formula  symmetry  system  functional  remark  lowest zone-center optical phonon frequency (negative if imaginary) [1/cm]
HfNb2O8W  #65  -  SevenNet-0 (machine-learned potential)  doubtful: it relaxed to a cell whose proportions differ from the given one's by over 8%  -30.95
galena (lead(II) sulfide)  #225  +0.5% isotropic strain within the (110) plane  GGA-PBEsol  -  60.94
Co2Ga5Sr  #71  -  PET-OMat-S (machine-learned potential)  -  22.52
AgAu6Fe2  #12  -  MACE-MPA-0 (machine-learned potential)  -  44.87
Mn7Sn  #139  -  GGA-PBEsol  not the ground state; doubtful  141.9
La3Pb3Ru2  #12  -  GGA-PBEsol  -  44.65
AlAs3Ni12  #123  -  GGA-PBEsol  -  73.81
C5H4N2O2  #11  -  r2SCAN+D3(BJ)  -  44.89
FeGdGe2  #63  -  MACE-MPA-0 (machine-learned potential)  -  -51.77
InNi2Ta  #123  -  GGA-PBEsol  -  91.91
PtSnZn  #216  -  MACE-MPA-0 (machine-learned potential)  -  122.5
Ti5FeZn4  P4/mmm  -  r²SCAN  doubtful  71.18